DFT results

According to vdW-DF2, atomic Cl adsorbed on bare Ag(111) (coverage 0.87 per nm²) has a length of the shortest adsorbate-to-surface Cl-Ag bond of 2.73 Å.